Computed values

* amorphous SiO2, one NH3 molecule, at one cell's bottleneck, in a ring of 9 Si and 9 O atoms, centred 2.48 Å from the nearest atom of the undisturbed glass, closest contact H to O 2.27 Å: r2SCAN+rVV10 (remark: a learned potential made the glass) length of the hop over the barrier 3.7 Å, largest net move of an atom of the glass in the hop over the barrier 0.1 Å, barrier of that single hop from its shallower side (at coarser settings) 0.17 eV, barrier of that single hop from its deeper side (at coarser settings) 0.40 eV
* underdense amorphous InGaZnO4 of density 4.75 g/cm³, Zn atom (bonded to 4 O at 1.95 to 2.03 Å), quenched structure 3, no defects: r2SCAN with semicore states (remark: such values missed their lab check; a learned potential made the glass) quadrupole coupling C_Q of ⁶⁷Zn 9.7 MHz
* Zn-decorated (10-13)[1-210] symmetric tilt grain boundary in hcp Ru, on Ru sites, solute coverage 1.5 atoms/nm²: PBEsol + Landauer transport (remark: the same calculation in r2SCAN missed its lab check on pure metals' clean boundaries; may not be converged) specific resistance added to the clean boundary's 0.079 fΩ m², specific resistance 0.399 fΩ m², mean electron reflection probability 41.2 %, Landauer conductance per area 1.031 ×10¹⁵ S/m²